Formula & Case & Functional & Remark & Energy of solution of N from HF and NH$_3$, releasing H$_2$O [eV per N] \\
\hline
a free-standing (001) film of 6 cation layers cut from polar orthorhombic (Pca21) ZrO2 & polar axis c, 1×2 cell, with 2 × (OH⁻ added on the positive face and H⁺ added on the negative face), doped with 1 N for O and 1 F for O per 53 Å² cell, dopants in the outermost cation layer at the polarization's positive face & LDA on r²SCAN+rVV10 geometries & not checked against measurements; includes a lasting rearrangement of the host & 0.260 \\